{"compound": "clean GaP(001) (2×4) surface reconstructed with mixed dimers", "system": "reaction AsH2C(CH3)3(g) → AsHC(CH3)3* + H* (dissociative adsorption; AsHC(CH3)3 goes to the Ga atom and H to the P atom) at the two atoms of one dimer (bare Ga and bare P), computational cell spanning 2.36 nm^2", "method": "rev-vdW-DF2//r²SCAN+rVV10", "remark": "r2SCAN+rVV10 missed its lab check on barriers", "activation barrier (from the adsorbed state) [eV]": 0.83, "transition-state energy (relative to the separated reactants) [eV]": 0.08, "reverse barrier [eV]": 1.10}
{"compound": "gallium zinc oxide (amorphous, 1 Ga per 2 Zn)", "system": "O atom (bonded to 1 Ga and 3 Zn at 1.84 to 2.34 Å), melt-quench model no. 4, without defects", "method": "HSE06 on r²SCAN geometries", "remark": "such values missed their lab check; a learned potential made the glass", "quadrupole coupling C_Q of ¹⁷O [MHz]": -2.88}
{"compound": "F-terminated Si0.5Ge0.5(100)-(2×1) with one F per dimer atom", "system": "etch step F2(g) → F (on a further Ge and a further Si) + F (on the site's neighbour Si), with the surface's Ge-Si parted (the first reaction of F2 near the Ge-Si dimer bond of (*Ge)(*Si)(*SiF)GeF), at a site with one Ge that starts bonded to F at 1.75, Si at 2.40, Si at 2.47 and Ge at 2.44 Å, 1.22 nm² cell", "method": "HSE06-D3(BJ)//r²SCAN+rVV10", "remark": "its k-points omit Γ, so the gap may be too wide; one random arrangement of the alloy", "computed gap of the thin slab with its surface states (before the step) [eV]": 1.82, "highest occupied level of the slab (before the step, relative to vacuum) [eV]": -7.38, "lowest unoccupied level of the slab (before the step, relative to vacuum) [eV]": -5.55, "computed gap of the thin slab with its surface states (with the products adsorbed) [eV]": 1.63}
{"compound": "alpha-cristobalite SiO2 (101) surface carrying 4.9 × 10¹⁴ single silanols/cm²", "system": "band of the bend of OH bonded to Si (mixed with the Si-O stretch of OH bonded to Si; motion of the slab's own bonds; one mode per cell) at the reacting site before the step O-H* + Hf(MeCp)2Me(OMe) → O-Hf(MeCp)2(OMe)* + CH4, slab model with a cell area of 1.6 nm²", "method": "r²SCAN+rVV10", "remark": "such values missed their lab check in r2SCAN+rVV10", "harmonic wavenumber [cm-1]": 983}
{"compound": "the aqueous cleavage of the Zr-O bond of Zr(OSiH3)2(OH)-OSiH3 (a cluster model of a silicate of Zr) by H3PO4", "system": "3 further explicit waters, etchant at 1 mol/L, an alternative to the lowest path found, a path on which the metal first binds the new group", "method": "PBE0-D3(BJ)/SMD//B3LYP-D4", "remark": "this method missed its lab check; rough, as a constrained structure stands in for a saddle; the metal has fewer neighbors than in many solids, so may react far more easily than its film; the metal may hold too few waters; ωB97M-V's barriers on metals are below measured ones; forms with a further bridge, which can be much lower, were left out", "Gibbs energy barrier at 25 °C (largest rise from the reactants or any minimum reached first) [kJ/mol]": 59.3}
{"compound": "polar orthorhombic hafnium(IV) oxide", "space_group": "Pca2_1, #29", "system": "complex of Ti substituting for Hf and F substituting for O, charge 0, spin 1/2, on the O site with 3 Hf at a mean 2.10 Å, about C1 symmetry, nucleus: F with 1 Ti at 2.15 Å and 2 Hf at 2.26 to 2.27 Å, part of the defect, 2.15 Å from the atom with the most spin", "method": "r²SCAN on HSE06 geometries", "remark": "the electron may be partly the host's own; in a test radical the isotropic part was over 25% off the all-electron value", "isotropic ¹⁹F hyperfine coupling a [MHz]": 10.1, "axial ¹⁹F hyperfine coupling b (A∥ = a + 2b) [MHz]": 10.5}
{"compound": "bare Pt(111) surface", "system": "Cl atom (bonded to 3 Pt of the surface) of the adsorbed product of the step SiCl4 → SiCl3* + Cl*, at a coverage of 0.94/nm²", "method": "r²SCAN+rVV10", "remark": "the program warned about the relaxation's electronic state; the product may have lower forms", "shortest bond length Cl-Pt (to the surface) [Å]": 2.46, "longest bond length Cl-Pt (to the surface) [Å]": 2.47, "height above the adsorbate-free surface's top heavy atom [Å]": 1.8}
{"compound": "zinc-blende gallium monoarsenide", "space_group": "F-43m, #216", "system": "Ta interstitial, charge +1, spin 1, about C3v symmetry, nucleus: Ta with 4 Ga at 2.52 to 2.70 Å and 6 As at 2.83 to 2.89 Å, part of the defect and with the most spin", "method": "PBEsol on HSE06 geometries", "net spin on the atom (in its Voronoi cell) [electrons]": 1.063}
{"compound": "bare Ru(0001)", "system": "band of the rock of CH3 bonded to C (4 modes per cell) at the reacting site after the step ZnEt* → Zn* + Et* (earlier: ZnEt2 dissociates at its bond to Et), 1.0 nm² cell", "method": "PBEsol", "remark": "such values missed their lab check in r2SCAN+rVV10; the product may have lower forms", "harmonic wavenumber (intensity-weighted mean) [cm-1]": 969}
{"compound": "indium gallium oxide (amorphous, 2 In per 1 Ga)", "system": "O atom (neighbours Ga at 2.01 Å (which has 6 O), In at 2.07 Å (6 O), In at 2.11 Å (6 O)), defect-free quenched configuration #3, spectral broadening 1 eV, measured ZnO peak used as the energy calibration standard", "method": "LAK with a full core hole on r²SCAN geometries", "remark": "such values missed their lab check; a learned potential made the glass", "onset of the O K-edge absorption (where the cross-section reaches 0.25 Mb) [eV]": 531.15, "centroid of the O K-edge absorption (over 528 to 548 eV) [eV]": 538.45, "peak energy of the O K-edge absorption (1st of 2 peaks) [eV]": 533.4, "peak energy of the O K-edge absorption (2nd of 2 peaks) [eV]": 539.7}
{"compound": "amorphous 5:1:6 indium-gallium-zinc oxide", "system": "In atom (bonded to 5 O; 3.86 Å from the defect) at an O vacancy (charge +2; the missing O was bonded to 3 In and 1 Ga; nearest metals In at 2.4 Å, In at 2.5 Å, Ga at 2.6 Å, In at 2.8 Å and Zn at 3.4 Å)", "method": "HSE06 on r²SCAN geometries", "remark": "such values missed their lab check, which had only other elements; a learned potential made the glass; the sign means little, as η is near 1", "quadrupole coupling C_Q of ¹¹⁵In [MHz]": -261}
{"compound": "SiH3Cl* → SiH2Cl* + H* on Br-precovered, Si-terminated TaSi2(10-12) (7.9 Br/nm²)", "system": "periodic surface cell of 1.53 square nanometres", "method": "optB88-vdW//rev-vdW-DF2", "remark": "not checked against measurements; the surface itself rearranges; an adsorbed state may be short-lived; the layer rearranges into a higher form than its reference, and a lower one may exist; the layer has a lower arrangement that the search missed; may include a further rebuilding of the surface", "reaction energy (each species adsorbed separately) [eV]": 0.26}
{"compound": "monoclinic ZrO2(-111) hydroxylated to 4.5 bridged OH groups/nm²", "system": "P atom (bonded to 3 O and C) of intact adsorbed BuPO3H2, at a coverage of 0.75/nm²", "method": "HSE06 ΔSCF on r²SCAN+rVV10 geometries", "remark": "its lab check passed, but had no case like this; at best metastable, as a reacted form is lower", "core-level P 2p3/2 binding energy (from the vacuum level of the adsorbate-free surface, calibrated to one measured line) [eV]": 138.34}
{"compound": "gallium zinc oxide (amorphous, 5 Ga per 1 Zn)", "system": "Ga atom (with a share of the trapped electrons; neighbours O at 1.84, 1.91 and 2.00 Å; nearest metal Ga at 2.52 Å; 1.21 Å from the defect) at an O vacancy (charge 0; the missing O was bonded to 2 Ga and 1 Zn; nearest metals Ga at 1.2 Å, Ga at 1.6 Å, Zn at 2.5 Å, Ga at 3.1 Å and Ga at 3.3 Å)", "method": "LAK ΔSCF on r²SCAN geometries", "remark": "not checked against measurements; a learned potential made the glass", "core-level Ga 2p binding-energy shift (relative to its element's mean in the defect-free film) [eV]": -0.42}
{"compound": "in-plane diffusion of Ru in the Σ = 7 (321)[-111] symmetric tilt grain boundary of Rh (fcc)", "method": "PBEsol", "remark": "the same calculation in r2SCAN missed its lab check", "migration barrier of the pair of substitutional Ru and a vacancy on Rh sites (along [-111]) [eV]": 1.12, "migration barrier of the pair of substitutional Ru and a vacancy on Rh sites (along [1-45]) [eV]": 1.29, "migration barrier of the Ru interstitial or interstitialcy (along [-111]) [eV]": 1.57}
{"compound": "GaN(10-10), with one NH2 on each top Ga and one H on each top N", "system": "etch step *Ga + *NH2 + HF(g) → *Ga-F + NH3(g) (HF turning NH2 into NH3; once the site has reacted with 1 HF), 0.99 nm² cell", "method": "r²SCAN+rVV10", "highest occupied level of the slab (before the step, relative to vacuum) [eV]": -5.36, "lowest unoccupied level of the slab (before the step, relative to vacuum) [eV]": -2.78, "highest occupied level of the slab (after the step, with any gaseous product gone, relative to vacuum) [eV]": -5.61, "lowest unoccupied level of the slab (after the step, with any gaseous product gone, relative to vacuum) [eV]": -3.06}
{"compound": "Si vacancy (V_Si) near the interface of a coherent Si0.5Ge0.5 film on Si(001)", "system": "2.1 Å from interface 1 on the Si0.5Ge0.5 side, at a site with 1 Ge and 3 Si nearest neighbours", "method": "HSE06", "remark": "one site in one model", "net spin moment (charge state -1) [μB]": 1, "shortest distance across the vacancy, Si-Si (charge state -1) [Å]": 2.70, "largest Hirshfeld spin of one atom, on Si (charge state -1) [μB]": 0.25}
{"compound": "reaction SiO* → O* + Si* on Si-terminated Mo3Si(110) precovered with 11.8 O per nm²", "system": "periodic surface cell of 1.35 square nanometres", "method": "r²SCAN+rVV10//rev-vdW-DF2", "remark": "the same calculation in rev-vdW-DF2 missed its lab check on clean surfaces' barriers; the layer has a lower arrangement that the search missed; the barrier may be too high, as the path starts above the reactants' lowest state; the saddle has no imaginary mode on a rigid slab; the surface itself rearranges; the layer rearranges into a higher form than its reference, and a lower one may exist", "energy of the transition state less that on the clean surface, both relative to the gas [eV]": 0.82}
{"compound": "indium zinc oxide (amorphous, 1 In per 3 Zn)", "system": "O atom (bonded to 3 Zn; to 4 Zn without the defect; 3.51 Å from the defect) at interstitial H (charge +1; as a hydroxyl; nearest metals Zn at 2.3 Å, Zn at 2.4 Å, In at 2.7 Å, Zn at 2.9 Å and Zn at 3.2 Å)", "method": "LAK on r²SCAN geometries", "remark": "such values missed their lab check; a learned potential made the glass; includes a lasting rearrangement of the glass", "quadrupole coupling C_Q of ¹⁷O [MHz]": 3.75}
{"compound": "Zn at the coincidence interface of Mo(110) with β-Si3N4(0001)", "system": "one solute atom per 1.05 nm², matched at 15:2 surface cells, rotated by 19.5°, Si3N4 strained by 3.6% and 1.5%", "method": "RPBE", "remark": "the same calculation in r2SCAN missed its lab check; an idealized interface, with no sites tried inside the Si3N4; the fracture surfaces are metastable; the parted face has a broken bond, near which the guest sits; includes a transfer of charge that parted faces wouldn't have", "Rice-Wang change in the work of separation per solute atom (negative if embrittling) (solute on the Si3N4 fracture surface) [eV]": -1.62}
{"compound": "oxygen interstitial close to the amorphous HfO2/amorphous Al2O3 interface", "system": "1.5 Å into the amorphous Al2O3 from interface 1, bonded to 2 O in charge +2 and to 2 Al + 1 Hf in charge -2, E_F at the VBM of amorphous HfO2, vs. O2 molecules", "method": "HISS", "remark": "one site in one model; not converged with the cell's size; not checked against measurements", "formation energy (charge -1) [eV]": 3.68, "formation energy (charge -2) [eV]": 5.30}
{"compound": "RuCl(CO)(a) → RuCl(a) + CO(a), RuAl(110), Al/Ru termination", "method": "optB88-vdW//rev-vdW-DF2", "remark": "this method puts whole depositions too far uphill", "reaction energy (each species adsorbed separately) [eV]": -0.33}
{"compound": "encounter complex in the gas-phase protolytic reaction of W(OH)F5 with H2O yielding W(OH)2F4 and HF", "system": "singlet spin state", "method": "ωB97X-D3(BJ)", "entropy at 298 K and 1 bar relative to the separated reactants [J/(mol K)]": -138.8, "H-O distance (additional bond between the two reactants) [Å]": 1.61, "H-O Mayer bond order (additional bond between the two reactants)": 0.15, "total Hirshfeld charge on the first reactant's atoms [e]": -0.15}
{"compound": "decomposition of adsorbed SiCl2N(C(CH3)(NCH3))(CH3) to adsorbed N,N'-dimethylacetamidinate and adsorbed SiCl2 over the Co/Si-terminated (110) surface of CoSi2", "system": "Me-amd: N,N'-dimethylacetamidinate", "method": "RPBE//rev-vdW-DF2", "remark": "the top lies below the separated reactants or products", "activation barrier from the adsorbed reactant [eV]": -0.05}
{"compound": "4H-SiC", "space_group": "P63mc", "system": "interstitial Cr, 4H polytype, charge +1, 1 unpaired electron, no free-carrier scattering, averaged over directions", "method": "r²SCAN + T-matrix and Boltzmann transport", "remark": "this method missed its lab check on dopants that give free carriers; the defect's scattering is probably a little low; leaves out scattering by the defect's spin or reorientation", "lattice thermal conductivity at 300 K (1e17 defects/cm³) [W/(m K)]": 428, "lattice thermal conductivity at 300 K (1e18 defects/cm³) [W/(m K)]": 422, "lattice thermal conductivity at 300 K (1e19 defects/cm³) [W/(m K)]": 374, "lattice thermal conductivity at 300 K (1e20 defects/cm³) [W/(m K)]": 225, "lattice thermal conductivity at 300 K (1e21 defects/cm³) [W/(m K)]": 91.0}
{"compound": "nitrided GeO2 on Ge(001)", "system": "added F atom (bonded to 1 Ge at 1.75 Å; 0.3 Å into the Ge from the interface) at a Ge dangling bond (backed by three Ge) with added F (charge 0; 0.7 Å into the Ge from the interface) in a stack", "method": "r²SCAN ΔSCF on HSE06 geometries", "remark": "atoms' shifts narrowly missed their lab check; one small model of the interface", "core-level F 1s binding energy (from the valence band maximum of Ge, calibrated to one measured line) [eV]": 684.19}
{"compound": "one carbon atom introduced into the amorphous Ti35Si22N43 structure", "system": "zero-point energy omitted, average of the model structures", "method": "PBEsol on rescaled r²SCAN geometries", "remark": "not checked against measurements; a most stable site has a host atom moved to another place, and a lower one may have been missed; a site's energy may be too low, if the glass itself settled; a cell of the glass isn't fully settled; a learned potential made the glass", "solution energy at the most stable site (per atom, from diamond) [eV]": -0.12}
{"compound": "oxygen-vacancy–hydrogen complex near the interface of m-HfO2(001) grown on a-SiO2", "system": "distance to interface 2 = 0.5 Å, in m-HfO2", "method": "HSE06", "remark": "one site in one model; the passivant doesn't stay bonded at the defect; includes a wider rearrangement of the stack; its depth differs with its charge; this method missed its lab check", "transition level above valence band of monoclinic HfO2 (+3/+1) [eV]": 2.57}
{"compound": "Lu-doped polar orthorhombic HfO2 (Pca2₁) with Lu on 6.25% of cation sites and charge-compensating vacancies on 1.56% of O sites", "system": "(111) film with ε_xx = ε_yy = 0% in the film plane, one Hf30Lu2O63 SQS supercell, homogeneous reversal, former spacer layers carrying the polarization afterwards and former polar layers acting as spacers", "method": "r²SCAN+rVV10", "remark": "not checked against measurements", "switching barrier [meV per formula unit]": 67.2, "energy of the reversed state relative to the start, with the dopants left in place [meV per formula unit]": 13.2, "spontaneous polarization (half the charge switched along c) [μC/cm²]": 50.2, "spontaneous polarization (normal to the film) [μC/cm²]": 29.2}
{"compound": "tetragonal Ru2Al3", "space_group": "I4/mmm, #139", "system": "In substituting for Al, most favorable crystallographically distinct site", "method": "RPBE on r²SCAN geometries", "remark": "not checked against measurements", "solution energy (against bulk In and bulk Al) [eV]": 1.74}
{"compound": "Al on In's site near the interface of amorphous Al2O3 on amorphous In3GaZn2O8", "system": "2.3 Å into the amorphous In3GaZn2O8 from interface 1, at a site bonded to 5 O", "method": "HSE06", "remark": "one site in one model; involves a charge at which the stack's own anions bond to each other; this method missed its lab check", "transition level above valence band of amorphous In3GaZn2O8 (+2/0) [eV]": 1.02, "transition level below conduction band of amorphous In3GaZn2O8 (+2/0) [eV]": 1.24, "transition level above valence band of amorphous Al2O3 (+2/0) [eV]": 0.86, "transition level below conduction band of amorphous Al2O3 (+2/0) [eV]": 4.57}
{"compound": "alpha-aluminum(III) oxide", "system": "complex of Ge substituting for Al and Ga substituting for Al, charge 0, spin 1/2, about C3 symmetry, nucleus: Ga with 6 O at 1.90 to 2.05 Å, part of the defect, 2.79 Å from the atom with the most spin", "method": "r²SCAN on HSE06 geometries", "remark": "this charge is never the stable one; the isotropic part lacks core polarization; in a test radical the isotropic part was over 25% off the all-electron value", "isotropic ⁶⁹Ga hyperfine coupling a [MHz]": -10.6, "axial ⁶⁹Ga hyperfine coupling b (A∥ = a + 2b) [MHz]": 0.50}